Relaxed structures from a DFT study of Mg on Si's site at the threading edge (a-type) dislocation in SiC (P63mc)

They can include metastable forms and reference structures, such as a clean host or a free molecule. Learned potentials proposed many of the starting structures, and made any amorphous part.

The defect in the perfect supercell (C240MgSi239, charge +1, net moment 3 μB), relaxed in r2SCAN:
480
Lattice="15.3883 -15.992 0 15.3883 15.992 0 0 0 10.0766" pbc="T T T"
Si 13.837 -13.286 0.009
Si 16.939 -13.287 0.008
Si 12.305 -10.638 0.002
Si 18.471 -10.638 0.002
Si 10.771 -7.988 -0.001
Si 20.006 -7.988 -0.001
Si 3.118 -0.01 0.008
Si 6.178 -0.007 0.002
Si 24.598 -0.007 0.002
Si 27.657 -0.01 0.009
Si 4.626 2.671 0
Si 26.15 2.671 0
Si 10.766 7.989 -0.001
Si 20.01 7.989 -0.001
Si 12.293 10.644 0.002
Si 15.388 10.649 0
Si 18.483 10.644 0.002
Si 13.821 13.295 0.008
Si 16.955 13.295 0.008
C 13.846 -13.318 1.893
C 16.93 -13.318 1.892
C 12.308 -10.655 1.888
C 15.388 -10.655 1.886
C 18.468 -10.655 1.888
C 7.695 -7.997 1.887
C 10.771 -7.993 1.887
C 13.849 -7.992 1.887
C 16.927 -7.992 1.887
C 20.005 -7.993 1.887
C 6.158 -5.333 1.887
C 9.234 -5.331 1.887
C 12.311 -5.329 1.887
C 15.388 -5.328 1.887
C 18.465 -5.329 1.887
C 21.542 -5.33 1.887
C 24.618 -5.333 1.887
C 4.622 -2.669 1.886
C 7.698 -2.667 1.887
C 10.774 -2.665 1.887
C 13.85 -2.664 1.887
C 16.926 -2.664 1.887
C 20.003 -2.665 1.887
C 23.078 -2.667 1.887
C 26.154 -2.669 1.887
C 3.087 -0.002 1.892
C 6.162 -0.002 1.888
C 9.236 0 1.887
C 12.312 0 1.887
C 15.388 0.001 1.887
C 18.464 0 1.887
C 21.54 0 1.887
C 24.614 -0.002 1.888
C 27.689 -0.002 1.893
C 4.619 2.666 1.887
C 7.696 2.665 1.887
C 10.773 2.665 1.887
C 13.85 2.665 1.887
C 16.927 2.665 1.887
C 20.004 2.665 1.887
C 23.081 2.665 1.887
C 26.158 2.666 1.887
C 6.156 5.331 1.887
C 9.232 5.329 1.887
C 12.31 5.329 1.887
C 15.388 5.33 1.887
C 18.466 5.329 1.887
C 21.544 5.329 1.887
C 24.62 5.331 1.887
C 7.693 7.995 1.887
C 10.77 7.993 1.887
C 13.849 7.993 1.887
C 16.928 7.993 1.887
C 20.007 7.993 1.887
C 12.306 10.655 1.888
C 15.388 10.658 1.887
C 18.471 10.655 1.888
C 13.843 13.319 1.893
C 16.933 13.319 1.893
C -0.001 -0.001 2.094
Si 15.388 -14.187 2.533
Si 13.847 -11.534 2.52
Si 16.93 -11.535 2.52
Si 9.233 -8.883 2.518
Si 12.31 -8.876 2.519
Si 15.388 -8.876 2.518
Si 18.467 -8.876 2.52
Si 21.543 -8.883 2.518
Si 7.698 -6.221 2.518
Si 10.773 -6.216 2.518
Si 13.85 -6.214 2.518
Si 16.927 -6.214 2.518
Si 20.003 -6.216 2.518
Si 23.078 -6.221 2.518
Si 6.163 -3.558 2.518
Si 9.237 -3.554 2.518
Si 12.312 -3.552 2.518
Si 15.388 -3.551 2.518
Si 18.464 -3.552 2.518
Si 21.539 -3.554 2.518
Si 24.613 -3.558 2.519
Si 1.564 -0.904 2.533
Si 4.631 -0.894 2.52
Si 7.703 -0.891 2.519
Si 10.776 -0.889 2.518
Si 13.851 -0.888 2.518
Si 16.926 -0.888 2.518
Si 20 -0.889 2.518
Si 23.074 -0.891 2.52
Si 26.145 -0.894 2.52
Si 29.213 -0.904 2.533
Si 3.084 1.78 2.519
Si 6.161 1.777 2.518
Si 9.236 1.776 2.518
Si 12.312 1.777 2.518
Si 15.388 1.777 2.518
Si 18.464 1.777 2.518
Si 21.54 1.776 2.518
Si 24.615 1.777 2.518
Si 27.692 1.78 2.519
Si 4.619 4.446 2.518
Si 7.695 4.442 2.518
Si 10.772 4.441 2.518
Si 13.85 4.441 2.518
Si 16.927 4.441 2.518
Si 20.004 4.441 2.518
Si 23.081 4.442 2.518
Si 26.157 4.446 2.518
Si 9.231 7.105 2.518
Si 12.309 7.104 2.518
Si 15.388 7.104 2.518
Si 18.467 7.104 2.518
Si 21.546 7.105 2.518
Si 10.765 9.767 2.52
Si 13.847 9.767 2.518
Si 16.93 9.767 2.518
Si 20.011 9.767 2.519
Si 12.298 12.427 2.52
Si 15.388 12.43 2.519
Si 18.478 12.427 2.52
C 15.388 -14.205 4.436
C 13.848 -11.541 4.411
C 16.928 -11.541 4.411
C 9.234 -8.884 4.412
C 12.31 -8.88 4.413
C 15.388 -8.88 4.412
C 18.466 -8.88 4.413
C 21.542 -8.884 4.412
C 7.697 -6.22 4.412
C 10.773 -6.218 4.412
C 13.85 -6.216 4.412
C 16.927 -6.216 4.412
C 20.003 -6.218 4.412
C 23.08 -6.22 4.413
C 6.16 -3.556 4.412
C 9.236 -3.554 4.412
C 12.312 -3.553 4.412
C 15.388 -3.552 4.412
C 18.465 -3.553 4.412
C 21.541 -3.554 4.413
C 24.617 -3.556 4.413
C 1.548 -0.894 4.436
C 4.625 -0.892 4.411
C 7.699 -0.89 4.413
C 10.774 -0.889 4.412
C 13.85 -0.888 4.412
C 16.926 -0.888 4.412
C 20.002 -0.889 4.412
C 23.078 -0.89 4.413
C 26.151 -0.892 4.411
C 29.229 -0.894 4.436
C 3.079 1.777 4.413
C 6.157 1.776 4.412
C 9.234 1.776 4.412
C 12.311 1.777 4.412
C 15.388 1.777 4.412
C 18.465 1.777 4.412
C 21.542 1.776 4.412
C 24.619 1.776 4.412
C 27.697 1.777 4.413
C 4.616 4.443 4.412
C 7.694 4.442 4.412
C 10.771 4.441 4.412
C 13.849 4.442 4.412
C 16.927 4.442 4.412
C 20.005 4.442 4.412
C 23.083 4.442 4.412
C 26.16 4.443 4.412
C 9.231 7.106 4.412
C 12.309 7.106 4.412
C 15.388 7.106 4.412
C 18.467 7.106 4.412
C 21.545 7.106 4.412
C 10.768 9.769 4.413
C 13.848 9.771 4.412
C 16.928 9.771 4.412
C 20.009 9.769 4.413
C 12.303 12.432 4.411
C 15.388 12.435 4.413
C 18.473 12.432 4.411
Si 13.842 -13.313 5.032
Si 16.935 -13.313 5.032
Si 12.307 -10.654 5.036
Si 15.388 -10.652 5.036
Si 18.469 -10.654 5.035
Si 7.695 -7.997 5.036
Si 10.771 -7.992 5.036
Si 13.849 -7.991 5.037
Si 16.928 -7.991 5.037
Si 20.006 -7.993 5.037
Si 6.159 -5.334 5.037
Si 9.235 -5.33 5.037
Si 12.311 -5.328 5.037
Si 15.388 -5.327 5.037
Si 18.465 -5.328 5.037
Si 21.541 -5.33 5.037
Si 24.617 -5.334 5.037
Si 4.624 -2.67 5.036
Si 7.699 -2.667 5.037
Si 10.774 -2.665 5.037
Si 13.85 -2.664 5.036
Si 16.926 -2.664 5.036
Si 20.002 -2.665 5.037
Si 23.077 -2.667 5.037
Si 26.152 -2.67 5.037
Si 0 -0.001 5.038
Si 3.094 -0.001 5.032
Si 6.164 -0.001 5.035
Si 9.238 0 5.036
Si 12.313 0 5.036
Si 15.388 0.001 5.036
Si 18.464 0 5.036
Si 21.538 0 5.036
Si 24.612 -0.001 5.036
Si 27.683 -0.001 5.032
Si 4.622 2.668 5.035
Si 7.698 2.665 5.036
Si 10.774 2.665 5.036
Si 13.85 2.665 5.036
Si 16.926 2.665 5.036
Si 20.003 2.665 5.036
Si 23.079 2.666 5.036
Si 26.154 2.668 5.036
Si 6.157 5.332 5.036
Si 9.234 5.329 5.036
Si 12.311 5.328 5.036
Si 15.388 5.328 5.036
Si 18.466 5.328 5.036
Si 21.543 5.329 5.036
Si 24.619 5.332 5.036
Si 7.693 7.995 5.037
Si 10.77 7.992 5.036
Si 13.849 7.991 5.036
Si 16.928 7.991 5.036
Si 20.007 7.992 5.036
Si 12.306 10.653 5.036
Si 15.388 10.654 5.036
Si 18.47 10.653 5.036
Si 13.841 13.312 5.032
Si 16.935 13.312 5.032
C 13.847 -13.311 6.916
C 16.929 -13.311 6.916
C 12.308 -10.655 6.924
C 15.388 -10.655 6.925
C 18.468 -10.655 6.924
C 7.695 -7.997 6.925
C 10.771 -7.993 6.925
C 13.849 -7.992 6.925
C 16.927 -7.992 6.925
C 20.005 -7.993 6.925
C 6.158 -5.333 6.925
C 9.234 -5.33 6.925
C 12.311 -5.329 6.925
C 15.388 -5.329 6.925
C 18.465 -5.329 6.925
C 21.542 -5.33 6.925
C 24.618 -5.333 6.925
C 4.622 -2.669 6.925
C 7.697 -2.667 6.925
C 10.773 -2.665 6.925
C 13.85 -2.664 6.925
C 16.926 -2.664 6.925
C 20.003 -2.665 6.925
C 23.079 -2.667 6.925
C 26.155 -2.669 6.925
C 3.092 -0.006 6.916
C 6.162 -0.002 6.924
C 9.236 -0.001 6.925
C 12.312 0 6.925
C 15.388 0 6.925
C 18.464 0 6.925
C 21.54 -0.001 6.925
C 24.614 -0.002 6.924
C 27.684 -0.006 6.916
C 4.619 2.666 6.926
C 7.696 2.665 6.925
C 10.773 2.665 6.925
C 13.85 2.665 6.925
C 16.927 2.665 6.925
C 20.004 2.665 6.925
C 23.081 2.665 6.925
C 26.158 2.666 6.926
C 6.156 5.331 6.925
C 9.233 5.329 6.925
C 12.31 5.329 6.925
C 15.388 5.329 6.925
C 18.466 5.329 6.925
C 21.544 5.329 6.925
C 24.621 5.331 6.925
C 7.693 7.995 6.925
C 10.77 7.993 6.925
C 13.849 7.993 6.925
C 16.928 7.993 6.925
C 20.007 7.993 6.925
C 12.306 10.655 6.924
C 15.388 10.658 6.926
C 18.47 10.655 6.924
C 13.837 13.316 6.916
C 16.939 13.316 6.916
C 0 -0.001 6.958
Si 1.571 0.907 7.534
Si 29.206 0.906 7.534
Si 15.388 14.178 7.535
Si 12.302 -12.428 7.554
Si 15.388 -12.428 7.551
Si 18.474 -12.428 7.554
Si 10.768 -9.767 7.555
Si 13.847 -9.766 7.556
Si 16.929 -9.766 7.556
Si 20.009 -9.768 7.555
Si 9.232 -7.106 7.556
Si 12.31 -7.104 7.556
Si 15.388 -7.103 7.556
Si 18.466 -7.104 7.556
Si 21.544 -7.106 7.556
Si 4.621 -4.448 7.556
Si 7.697 -4.443 7.556
Si 10.773 -4.441 7.556
Si 13.85 -4.44 7.556
Si 16.927 -4.44 7.556
Si 20.003 -4.441 7.556
Si 23.079 -4.444 7.556
Si 26.155 -4.448 7.556
Si 3.086 -1.782 7.551
Si 6.162 -1.779 7.555
Si 9.237 -1.777 7.556
Si 12.312 -1.776 7.556
Si 15.388 -1.776 7.556
Si 18.464 -1.776 7.556
Si 21.539 -1.777 7.556
Si 24.614 -1.779 7.556
Si 27.69 -1.782 7.551
Si 4.63 0.89 7.554
Si 7.702 0.889 7.555
Si 10.775 0.888 7.556
Si 13.85 0.888 7.556
Si 16.926 0.888 7.556
Si 20.001 0.888 7.556
Si 23.075 0.889 7.555
Si 26.146 0.89 7.554
Si 6.16 3.556 7.555
Si 9.236 3.553 7.556
Si 12.312 3.552 7.556
Si 15.388 3.552 7.556
Si 18.465 3.552 7.556
Si 21.541 3.553 7.556
Si 24.616 3.556 7.556
Si 7.696 6.219 7.556
Si 10.772 6.216 7.556
Si 13.849 6.215 7.556
Si 16.927 6.215 7.556
Si 20.005 6.216 7.556
Si 23.081 6.219 7.556
Si 9.231 8.882 7.556
Si 12.308 8.877 7.555
Si 15.388 8.877 7.556
Si 18.468 8.877 7.555
Si 21.545 8.882 7.556
Si 13.845 11.536 7.554
Si 16.932 11.536 7.554
C 12.292 -12.412 9.449
C 15.388 -12.429 9.449
C 18.485 -12.412 9.449
C 10.766 -9.765 9.45
C 20.01 -9.765 9.45
C 3.085 -1.782 9.449
C 27.691 -1.782 9.449
C 4.648 0.891 9.449
C 7.704 0.889 9.45
C 23.072 0.889 9.45
C 26.128 0.891 9.45
C 1.74 1.005 9.383
C 29.035 1.005 9.383
C 12.307 8.874 9.45
C 18.47 8.875 9.45
C 13.836 11.519 9.45
C 16.94 11.519 9.45
C 15.388 13.982 9.383
C 13.848 -9.765 9.451
C 16.928 -9.765 9.451
C 9.232 -7.106 9.45
C 12.31 -7.104 9.451
C 15.388 -7.103 9.451
C 18.466 -7.104 9.451
C 21.544 -7.106 9.45
C 4.622 -4.447 9.451
C 7.697 -4.444 9.451
C 10.773 -4.441 9.451
C 13.85 -4.44 9.451
C 16.927 -4.44 9.451
C 20.003 -4.441 9.451
C 23.079 -4.444 9.451
C 26.154 -4.447 9.451
C 6.162 -1.78 9.45
C 9.236 -1.777 9.451
C 12.312 -1.776 9.451
C 15.388 -1.776 9.45
C 18.465 -1.776 9.451
C 21.54 -1.777 9.451
C 24.614 -1.78 9.451
C 10.775 0.889 9.45
C 13.85 0.889 9.45
C 16.926 0.889 9.45
C 20.001 0.889 9.45
C 6.161 3.556 9.45
C 9.235 3.553 9.45
C 12.311 3.553 9.45
C 15.388 3.553 9.45
C 18.465 3.553 9.45
C 21.541 3.553 9.45
C 24.616 3.556 9.45
C 7.695 6.219 9.45
C 10.771 6.216 9.45
C 13.849 6.216 9.45
C 16.927 6.216 9.45
C 20.005 6.216 9.45
C 23.081 6.219 9.45
C 9.231 8.882 9.451
C 15.388 8.877 9.45
C 21.545 8.882 9.451
Mg 0 -0.001 10.023
Si 15.388 -10.646 10.075
Si 7.696 -7.997 10.075
Si 13.85 -7.987 10.075
Si 16.927 -7.987 10.075
Si 6.162 -5.335 10.075
Si 9.236 -5.33 10.075
Si 12.312 -5.327 10.075
Si 15.388 -5.326 10.075
Si 18.465 -5.327 10.075
Si 21.54 -5.33 10.075
Si 24.614 -5.335 10.075
Si 4.63 -2.673 10.075
Si 7.702 -2.669 10.075
Si 10.775 -2.665 10.075
Si 13.85 -2.664 10.075
Si 16.926 -2.664 10.075
Si 20.001 -2.665 10.075
Si 23.074 -2.669 10.075
Si 26.146 -2.674 10.075
Si 9.242 -0.002 10.075
Si 12.314 0 10.075
Si 15.388 0 10.075
Si 18.463 0 10.075
Si 21.535 -0.002 10.075
Si 7.7 2.665 10.075
Si 10.774 2.664 10.075
Si 13.85 2.664 10.075
Si 16.926 2.664 10.075
Si 20.002 2.664 10.075
Si 23.077 2.665 10.075
Si 6.158 5.334 10.075
Si 9.233 5.329 10.075
Si 12.31 5.328 10.075
Si 15.388 5.328 10.075
Si 18.466 5.328 10.075
Si 21.543 5.329 10.075
Si 24.618 5.334 10.075
Si 7.692 7.995 10.075
Si 13.848 7.989 10.075
Si 16.929 7.989 10.075

The defect in the perfect supercell (C240MgSi239, charge +1, net moment 3 μB), relaxed in r2SCAN:
480
Lattice="15.3883 -15.992 0 15.3883 15.992 0 0 0 10.0766" pbc="T T T"
Si 13.842 -13.322 0.002
Si 16.927 -13.293 0.014
Si 12.306 -10.657 0.001
Si 7.695 -7.998 -0.001
Si 10.771 -7.994 0
Si 13.847 -7.989 0
Si 20.007 -7.989 0
Si 6.159 -5.337 0
Si 9.235 -5.332 -0.001
Si 12.311 -5.328 -0.001
Si 21.543 -5.328 -0.001
Si 24.619 -5.332 -0.001
Si 10.775 -2.665 -0.001
Si 23.079 -2.665 -0.001
Si 3.106 -0.017 0.014
Si 9.241 -0.001 0
Si 12.315 0 -0.001
Si 24.613 -0.001 -0.001
Si 30.748 -0.017 0.014
Si 4.624 2.67 0.002
Si 7.701 2.667 0.001
Si 10.776 2.666 -0.001
Si 23.078 2.666 -0.001
Si 26.154 2.667 0.001
Si 6.16 5.335 0.001
Si 9.236 5.331 0
Si 12.312 5.329 -0.001
Si 15.389 5.329 -0.001
Si 18.465 5.328 -0.001
Si 21.542 5.329 -0.001
Si 24.618 5.331 0
Si 7.695 7.998 0
Si 10.771 7.994 -0.001
Si 13.849 7.992 0
Si 16.927 7.991 0
Si 20.005 7.992 0
Si 12.306 10.655 0
Si 15.387 10.654 0.001
Si 18.467 10.654 0.001
Si 16.927 13.317 0.002
C 13.847 -13.326 1.888
C 16.927 -13.314 1.908
C 12.309 -10.66 1.889
C 15.384 -10.654 1.885
C 18.47 -10.654 1.885
C 7.694 -7.998 1.888
C 10.771 -7.996 1.888
C 13.848 -7.992 1.888
C 16.927 -7.992 1.887
C 20.007 -7.992 1.888
C 6.157 -5.335 1.888
C 9.234 -5.332 1.888
C 12.31 -5.329 1.887
C 15.388 -5.329 1.887
C 18.466 -5.329 1.887
C 21.544 -5.329 1.887
C 24.62 -5.332 1.888
C 4.62 -2.673 1.885
C 7.697 -2.667 1.887
C 10.773 -2.665 1.887
C 13.85 -2.665 1.887
C 16.927 -2.664 1.887
C 20.004 -2.664 1.887
C 23.081 -2.665 1.887
C 26.157 -2.667 1.887
C 3.089 -0.007 1.908
C 6.164 0 1.885
C 9.237 0 1.887
C 12.313 0 1.887
C 15.389 0 1.887
C 18.465 0 1.887
C 21.542 0 1.887
C 24.617 0 1.887
C 27.69 0 1.885
C 30.766 -0.007 1.908
C 4.619 2.666 1.888
C 7.696 2.666 1.889
C 10.773 2.665 1.888
C 13.85 2.665 1.887
C 16.927 2.665 1.887
C 20.004 2.665 1.887
C 23.081 2.665 1.888
C 26.158 2.666 1.889
C 6.157 5.332 1.889
C 9.234 5.33 1.888
C 12.311 5.33 1.888
C 15.388 5.33 1.888
C 18.466 5.33 1.888
C 21.543 5.33 1.888
C 24.62 5.33 1.888
C 7.695 7.996 1.888
C 10.771 7.994 1.888
C 13.849 7.994 1.888
C 16.927 7.994 1.888
C 20.005 7.994 1.888
C 12.309 10.657 1.888
C 15.388 10.659 1.889
C 18.466 10.659 1.889
C 13.845 13.319 1.885
C 16.927 13.323 1.888
Si 15.381 -14.211 2.517
Si 13.846 -11.545 2.519
Si 16.927 -11.526 2.512
Si 9.232 -8.885 2.519
Si 12.309 -8.881 2.519
Si 15.386 -8.875 2.517
Si 18.468 -8.875 2.517
Si 21.545 -8.881 2.519
Si 7.697 -6.222 2.519
Si 10.773 -6.219 2.519
Si 13.849 -6.215 2.518
Si 16.927 -6.214 2.518
Si 20.005 -6.214 2.518
Si 23.081 -6.219 2.519
Si 6.162 -3.561 2.517
Si 9.237 -3.556 2.518
Si 12.312 -3.552 2.518
Si 15.389 -3.551 2.518
Si 18.465 -3.551 2.518
Si 21.542 -3.552 2.518
Si 24.617 -3.556 2.518
Si 1.539 -0.897 2.517
Si 4.637 -0.901 2.512
Si 7.704 -0.891 2.517
Si 10.777 -0.889 2.518
Si 13.852 -0.888 2.518
Si 16.927 -0.887 2.518
Si 20.003 -0.888 2.518
Si 23.077 -0.889 2.518
Si 26.15 -0.891 2.517
Si 29.217 -0.901 2.512
Si 3.084 1.781 2.518
Si 6.162 1.777 2.519
Si 9.238 1.777 2.519
Si 12.313 1.777 2.519
Si 15.389 1.777 2.518
Si 18.465 1.777 2.518
Si 21.541 1.777 2.518
Si 24.617 1.777 2.519
Si 27.693 1.777 2.519
Si 4.62 4.447 2.519
Si 7.697 4.444 2.52
Si 10.774 4.442 2.519
Si 13.85 4.441 2.519
Si 16.927 4.441 2.519
Si 20.004 4.441 2.519
Si 23.08 4.442 2.519
Si 26.157 4.443 2.52
Si 9.233 7.107 2.519
Si 12.31 7.105 2.519
Si 15.388 7.105 2.519
Si 18.466 7.105 2.519
Si 21.544 7.105 2.519
Si 10.769 9.769 2.519
Si 13.848 9.768 2.519
Si 16.927 9.768 2.52
Si 20.006 9.768 2.519
Si 12.303 12.431 2.517
Si 15.386 12.432 2.518
Si 18.468 12.432 2.519
C 15.386 -14.214 4.413
C 13.849 -11.548 4.414
C 16.927 -11.523 4.4
C 9.233 -8.885 4.413
C 12.31 -8.883 4.414
C 15.387 -8.877 4.412
C 18.468 -8.876 4.412
C 21.544 -8.883 4.414
C 7.697 -6.222 4.413
C 10.773 -6.219 4.413
C 13.849 -6.216 4.413
C 16.927 -6.216 4.413
C 20.005 -6.216 4.413
C 23.081 -6.219 4.413
C 6.161 -3.56 4.412
C 9.236 -3.555 4.413
C 12.312 -3.553 4.413
C 15.389 -3.552 4.413
C 18.465 -3.552 4.413
C 21.542 -3.553 4.413
C 24.618 -3.555 4.413
C 1.539 -0.892 4.413
C 4.64 -0.902 4.4
C 7.702 -0.891 4.412
C 10.775 -0.889 4.413
C 13.851 -0.888 4.413
C 16.927 -0.888 4.412
C 20.003 -0.888 4.412
C 23.079 -0.889 4.413
C 26.152 -0.891 4.412
C 29.214 -0.902 4.4
C 3.08 1.778 4.414
C 6.157 1.776 4.414
C 9.235 1.777 4.413
C 12.312 1.777 4.413
C 15.389 1.777 4.413
C 18.465 1.777 4.413
C 21.542 1.777 4.413
C 24.619 1.777 4.413
C 27.697 1.776 4.414
C 4.617 4.444 4.414
C 7.695 4.442 4.414
C 10.772 4.442 4.413
C 13.85 4.442 4.413
C 16.927 4.442 4.413
C 20.004 4.442 4.413
C 23.082 4.442 4.413
C 26.159 4.442 4.414
C 9.232 7.107 4.413
C 12.31 7.106 4.413
C 15.388 7.106 4.413
C 18.466 7.106 4.413
C 21.544 7.106 4.413
C 10.769 9.77 4.413
C 13.848 9.771 4.414
C 16.927 9.771 4.414
C 20.006 9.771 4.414
C 12.304 12.432 4.412
C 15.387 12.436 4.414
C 18.467 12.436 4.414
Si 13.843 -13.323 5.038
Si 16.927 -13.31 5.007
Si 12.306 -10.658 5.037
Si 15.382 -10.649 5.035
Si 18.472 -10.649 5.035
Si 7.694 -7.999 5.037
Si 10.77 -7.995 5.037
Si 13.846 -7.989 5.037
Si 16.927 -7.989 5.037
Si 20.009 -7.989 5.037
Si 6.158 -5.338 5.037
Si 9.235 -5.332 5.037
Si 12.31 -5.328 5.037
Si 15.388 -5.327 5.037
Si 18.466 -5.327 5.037
Si 21.544 -5.328 5.037
Si 24.62 -5.332 5.037
Si 4.624 -2.678 5.035
Si 7.7 -2.669 5.037
Si 10.775 -2.665 5.037
Si 13.851 -2.664 5.037
Si 16.927 -2.663 5.037
Si 20.003 -2.664 5.037
Si 23.079 -2.665 5.037
Si 26.154 -2.669 5.037
Si 3.092 -0.009 5.006
Si 6.169 -0.001 5.035
Si 9.241 0 5.037
Si 12.315 0.001 5.037
Si 15.389 0.001 5.037
Si 18.465 0.001 5.037
Si 21.54 0.001 5.037
Si 24.613 0 5.037
Si 27.685 -0.001 5.035
Si 30.762 -0.009 5.005
Si 4.623 2.669 5.038
Si 7.7 2.667 5.037
Si 10.776 2.666 5.037
Si 13.851 2.665 5.037
Si 16.927 2.665 5.037
Si 20.003 2.665 5.037
Si 23.079 2.666 5.037
Si 26.154 2.667 5.037
Si 6.16 5.334 5.037
Si 9.236 5.331 5.037
Si 12.312 5.329 5.037
Si 15.389 5.329 5.037
Si 18.465 5.328 5.037
Si 21.542 5.329 5.037
Si 24.618 5.331 5.037
Si 7.696 7.997 5.037
Si 10.772 7.993 5.037
Si 13.849 7.992 5.037
Si 16.927 7.992 5.037
Si 20.005 7.992 5.037
Si 12.307 10.654 5.037
Si 15.387 10.655 5.037
Si 18.467 10.655 5.037
Si 13.842 13.314 5.035
Si 16.927 13.319 5.037
C 13.843 -13.323 6.929
C 16.927 -13.108 6.853
C 12.306 -10.658 6.927
C 15.377 -10.631 6.923
C 18.477 -10.631 6.923
C 7.695 -7.998 6.926
C 10.771 -7.995 6.926
C 13.846 -7.987 6.925
C 16.927 -7.988 6.925
C 20.008 -7.986 6.925
C 6.161 -5.339 6.925
C 9.235 -5.332 6.926
C 12.31 -5.328 6.925
C 15.388 -5.327 6.925
C 18.466 -5.327 6.925
C 21.544 -5.328 6.925
C 24.619 -5.332 6.926
C 4.637 -2.69 6.923
C 7.701 -2.669 6.925
C 10.775 -2.665 6.925
C 13.851 -2.664 6.925
C 16.927 -2.664 6.925
C 20.004 -2.664 6.925
C 23.079 -2.665 6.925
C 26.153 -2.669 6.925
C 3.267 -0.11 6.853
C 30.586 -0.111 6.853
C 6.187 -0.006 6.923
C 9.243 -0.001 6.925
C 12.314 0 6.925
C 15.389 0 6.925
C 18.465 0 6.925
C 21.54 0 6.925
C 24.611 -0.001 6.925
C 27.667 -0.006 6.923
C 4.623 2.669 6.929
C 7.7 2.667 6.927
C 10.774 2.666 6.926
C 13.851 2.665 6.926
C 16.927 2.665 6.925
C 20.004 2.665 6.926
C 23.08 2.666 6.926
C 26.155 2.667 6.927
C 6.16 5.334 6.927
C 9.235 5.331 6.926
C 12.311 5.33 6.926
C 15.388 5.329 6.926
C 18.466 5.329 6.926
C 21.543 5.33 6.926
C 24.619 5.331 6.926
C 7.695 7.997 6.926
C 10.771 7.994 6.926
C 13.849 7.993 6.926
C 16.927 7.992 6.926
C 20.005 7.993 6.926
C 12.305 10.653 6.925
C 15.387 10.655 6.927
C 18.467 10.655 6.927
C 13.829 13.302 6.923
C 16.927 13.318 6.928
Si 12.299 -12.432 7.559
Si 15.364 -12.408 7.563
Si 18.49 -12.408 7.563
Si 10.766 -9.77 7.558
Si 13.834 -9.756 7.56
Si 16.927 -9.759 7.559
Si 20.02 -9.756 7.56
Si 9.232 -7.108 7.558
Si 12.306 -7.101 7.558
Si 15.386 -7.1 7.558
Si 18.468 -7.1 7.558
Si 21.548 -7.101 7.558
Si 4.622 -4.464 7.56
Si 7.698 -4.447 7.558
Si 10.773 -4.441 7.557
Si 13.849 -4.439 7.557
Si 16.927 -4.438 7.557
Si 20.005 -4.439 7.557
Si 23.081 -4.441 7.557
Si 26.156 -4.447 7.558
Si 3.091 -1.813 7.563
Si 6.167 -1.784 7.559
Si 9.24 -1.778 7.558
Si 12.314 -1.776 7.557
Si 15.389 -1.775 7.557
Si 18.465 -1.775 7.557
Si 21.541 -1.776 7.557
Si 24.614 -1.778 7.558
Si 27.687 -1.784 7.559
Mg 1.538 0.889 7.55
Si 4.654 0.894 7.563
Si 7.716 0.894 7.56
Si 10.781 0.89 7.558
Si 13.853 0.889 7.557
Si 16.927 0.889 7.557
Si 20.002 0.889 7.557
Si 23.073 0.89 7.558
Si 26.138 0.894 7.56
Si 29.199 0.895 7.564
Si 6.167 3.56 7.559
Si 9.24 3.556 7.558
Si 12.314 3.554 7.557
Si 15.389 3.552 7.557
Si 18.465 3.552 7.557
Si 21.54 3.554 7.557
Si 24.614 3.556 7.558
Si 7.7 6.222 7.558
Si 10.774 6.218 7.558
Si 13.85 6.216 7.557
Si 16.927 6.215 7.557
Si 20.004 6.216 7.557
Si 23.08 6.218 7.558
Si 9.234 8.884 7.558
Si 12.309 8.876 7.558
Si 15.388 8.876 7.558
Si 18.466 8.876 7.558
Si 21.545 8.876 7.558
Si 13.843 11.528 7.56
Si 16.927 11.535 7.559
Si 15.375 14.178 7.564
C 12.307 -12.436 9.453
C 15.383 -12.43 9.454
C 18.471 -12.43 9.454
C 10.769 -9.772 9.452
C 13.844 -9.767 9.452
C 16.927 -9.769 9.452
C 20.01 -9.767 9.452
C 9.232 -7.108 9.452
C 12.309 -7.105 9.452
C 15.387 -7.105 9.452
C 18.467 -7.105 9.452
C 21.546 -7.105 9.452
C 4.618 -4.45 9.452
C 7.695 -4.444 9.452
C 10.772 -4.441 9.451
C 13.849 -4.441 9.451
C 16.927 -4.441 9.451
C 20.005 -4.441 9.451
C 23.082 -4.441 9.451
C 26.159 -4.444 9.452
C 3.082 -1.785 9.454
C 6.159 -1.779 9.452
C 9.235 -1.777 9.452
C 12.312 -1.776 9.451
C 15.389 -1.776 9.451
C 18.466 -1.776 9.451
C 21.542 -1.776 9.451
C 24.619 -1.777 9.451
C 27.696 -1.779 9.452
C 4.625 0.889 9.454
C 7.702 0.89 9.452
C 10.775 0.889 9.451
C 13.851 0.889 9.451
C 16.927 0.889 9.451
C 20.003 0.889 9.451
C 23.079 0.889 9.451
C 26.153 0.89 9.452
C 29.229 0.889 9.455
C 6.159 3.556 9.453
C 9.236 3.555 9.452
C 12.312 3.554 9.451
C 15.389 3.553 9.451
C 18.465 3.553 9.451
C 21.542 3.554 9.451
C 24.619 3.555 9.452
C 7.697 6.22 9.452
C 10.773 6.218 9.452
C 13.85 6.218 9.452
C 16.927 6.217 9.452
C 20.004 6.218 9.452
C 23.081 6.218 9.452
C 9.234 8.884 9.452
C 12.31 8.881 9.452
C 15.388 8.881 9.452
C 18.466 8.881 9.452
C 21.544 8.881 9.452
C 13.848 11.542 9.452
C 16.927 11.545 9.453
C 15.384 14.207 9.454
C 1.539 0.888 9.673
Si 15.383 -10.648 10.075
Si 18.471 -10.648 10.075
Si 16.927 -7.988 10.075
Si 15.388 -5.326 10.075
Si 18.466 -5.326 10.075
Si 4.626 -2.676 10.075
Si 7.7 -2.669 10.075
Si 13.851 -2.664 10.075
Si 16.927 -2.663 10.075
Si 20.003 -2.664 10.075
Si 26.154 -2.669 10.075
Si 6.169 -0.003 10.075
Si 15.389 0.001 10.075
Si 18.465 0.001 10.075
Si 21.54 0 10.075
Si 27.685 -0.003 10.075
Si 13.851 2.665 10.075
Si 16.927 2.665 10.075
Si 20.003 2.665 10.075
Si 13.84 13.316 10.075
